First-principles data

WOF₄ + PH₃ → WO(PH₂)F₃ + HF (gas-phase protonolysis); PW6B95-D3(BJ)//ωB97X-D3(BJ) (remark: the same calculation in ωB97M-V missed its lab check on transition metals' reaction enthalpies); enthalpy of reaction at 298 K 99.5 kJ/mol
SiH₂Br₂ + H₂ → SiH₃Br + HBr (gas-phase protonolysis); ωB97M-V//ωB97X-D3(BJ); enthalpy of reaction at 298 K 74.6 kJ/mol; reaction free energy ΔG at 100 °C and 1 bar 66.9 kJ/mol; reaction free energy ΔG at 200 °C and 1 bar 65.0 kJ/mol; reaction free energy ΔG at 300 °C and 1 bar 63.4 kJ/mol; reaction free energy ΔG at 400 °C and 1 bar 61.9 kJ/mol
gas-phase protolysis Pt(CH3)(cod)I + HI → Pt(cod)I2 + CH4, cod: 1,5-cyclooctadiene; PBE0-D3(BJ)//ωB97X-D3(BJ) (remark: the same calculation in ωB97M-V missed its lab check on transition metals' reaction enthalpies); enthalpy of reaction at 298 K -127.8 kJ/mol
gas-phase abstraction Rh(EtCp)(CO)2 + O → Rh(cyclo[C(CHCH3)CHCHCHCH])(CO)2 + OH; PW6B95-D3(BJ)//ωB97X-D3(BJ) (remark: the same calculation in ωB97M-V missed its lab check on transition metals' reaction enthalpies); enthalpy of reaction at 298 K -69.3 kJ/mol
gas-phase protolysis W((CH3)3CN)2(N(CH3)2)2 + CH3OH → W((CH3)3CN)2(N(CH3)2)(CH3O) + HN(CH3)2; PBE0-D3(BJ)//ωB97X-D3(BJ) (remark: the same calculation in ωB97M-V missed its lab check on transition metals' reaction enthalpies); enthalpy of reaction at 298 K -22.9 kJ/mol
the gas-phase abstraction CoH(PF3)4 + H → Co(PF3)4 + H2; r2SCAN-D4//ωB97X-D3(BJ) (remark: the same calculation in ωB97M-V missed its lab check on transition metals' reaction enthalpies); enthalpy of reaction at 298 K -130.9 kJ/mol
vapor-phase conversion of RuH₂(PF₃)₃ into RuH₂(SiH₃)₂(PF₃)₃ via Si₂H₆ oxidative addition; PW6B95-D3(BJ)//ωB97X-D3(BJ) (remark: the same calculation in ωB97M-V missed its lab check on transition metals' reaction enthalpies; an atom bridges the metal and another atom in the product; the path may end in a higher isomer of the product); enthalpy of reaction at 298 K -142.8 kJ/mol
gas-phase reaction Zn(C2H5)2 → ZnH(C2H5) + C2H4; RPBE//PBE0-D3(BJ) (remark: the same calculation in ωB97M-V missed its lab check); reaction enthalpy at 298 K 84.4 kJ/mol
the gas-phase protolysis Pt(CH3)2(CO)2 + HI → Pt(CH3)I(CO)2 + CH4; CCSD(T)//ωB97X-D3(BJ) (remark: the same calculation in ωB97M-V missed its lab check on transition metals' reaction enthalpies); enthalpy of reaction at 298 K -133.3 kJ/mol
gas-phase ligand exchange MnCp2 + AlCl3 → MnCpCl + AlCpCl2; PW6B95-D3(BJ)//ωB97X-D3(BJ) (remark: not checked against measurements; a ground state's spin is unsure); enthalpy of reaction at 298 K -6.9 kJ/mol
the gas-phase protolysis GeCl(OH)3 + H2O → Ge(OH)4 + HCl; ωB97M-V//ωB97X-D3(BJ); enthalpy of reaction at 298 K 24.1 kJ/mol; reaction free energy ΔG at 100 °C and 1 bar 31.6 kJ/mol; reaction free energy ΔG at 200 °C and 1 bar 33.4 kJ/mol; reaction free energy ΔG at 300 °C and 1 bar 35.0 kJ/mol; reaction free energy ΔG at 400 °C and 1 bar 36.6 kJ/mol
the gas-phase ligand exchange Al(CH3)2Cl + SnCl4 → Al(CH3)Cl2 + Sn(CH3)Cl3; r2SCAN-D4//ωB97X-D3(BJ) (remark: not checked against measurements); enthalpy of reaction at 298 K -88.5 kJ/mol
the gas-phase ligand exchange Al(CH3)2Cl + SiF4 → Al(CH3)ClF + SiF3CH3; PW6B95-D3(BJ)//ωB97X-D3(BJ) (remark: not checked against measurements); enthalpy of reaction at 298 K -57.4 kJ/mol
gas-phase ligand exchange Ta((CH3)3CN)(N(CH3)2)3 + SiH2Cl2 → Ta((CH3)3CN)(N(CH3)2)2Cl + SiH2ClN(CH3)2; PW6B95-D3(BJ)//ωB97X-D3(BJ) (remark: not checked against measurements); enthalpy of reaction at 298 K -71.5 kJ/mol
the gas-phase protolysis Ga(CH3)3 + HBr → Ga(CH3)2Br + CH4; PW6B95-D3(BJ)//ωB97X-D3(BJ); enthalpy of reaction at 298 K -166.4 kJ/mol
Ni(CH₂CHCH₂)₂ + CH₃SH → Ni(CH₂CHCH₂)(CH₃S) + CH₃CHCH₂ (gas-phase protonolysis); PW6B95-D3(BJ)//ωB97X-D3(BJ) (remark: the same calculation in ωB97M-V missed its lab check on transition metals' reaction enthalpies); enthalpy of reaction at 298 K 6.9 kJ/mol